Computed values

1. RuOF4* + Si* → RuOF3* + SiF* on Ru(0001): harmonic transition-state theory on rev-vdW-DF2 (remark: this method missed its lab check on barriers) log10 of the forward rate constant in s⁻¹ (200 °C, per site at unit coverages) 9.0, log10 of the forward rate constant in s⁻¹ (300 °C, per site at unit coverages) 9.8, log10 of the forward rate constant in s⁻¹ (400 °C, per site at unit coverages) 10.3, log10 of the backward rate constant in s⁻¹ (300 °C, per site at unit coverages) -5.7
2. the reaction MoO(acac)2* → Mo(acac)2* + O* on Mo(321), acac: acetylacetonate: harmonic transition-state theory on rev-vdW-DF2 (remark: this method missed its lab check on barriers) log10 of the forward rate constant in s⁻¹ (200 °C) 8.2, log10 of the forward rate constant in s⁻¹ (300 °C) 9.1, log10 of the forward rate constant in s⁻¹ (400 °C) 9.7, log10 of the backward rate constant in s⁻¹ (300 °C, per site at unit coverages) 7.2
3. the reaction CHNCH* → CHNC* + H* on Ir(111): harmonic transition-state theory on RPBE//rev-vdW-DF2 log10 of the forward rate constant in s⁻¹ (200 °C) 7.2, log10 of the forward rate constant in s⁻¹ (300 °C) 8.3, log10 of the forward rate constant in s⁻¹ (400 °C) 9.0, log10 of the backward rate constant in s⁻¹ (300 °C, per site at unit coverages) 7.6
4. H loss from cyclo[C(CF3)CHC(CF3)OSiHO]* to the surface, giving cyclo[C(CF3)CHC(CF3)OSiO]* + H*, on Rh(111): harmonic transition-state theory on optB88-vdW//rev-vdW-DF2 (remark: the same calculation in rev-vdW-DF2 missed its lab check on barriers) log10 of the forward rate constant in s⁻¹ (200 °C) 9.6, log10 of the forward rate constant in s⁻¹ (300 °C) 10.3, log10 of the forward rate constant in s⁻¹ (400 °C) 10.9, log10 of the backward rate constant in s⁻¹ (300 °C, per site at unit coverages) 11.5